Computed values

Calculations on Ge3Si (P3m1, no. 156) (-2% isotropic strain within the (0001) plane) with HSE06 yield a calculated smallest valence-to-conduction band gap at the same k-point of 0.887 eV.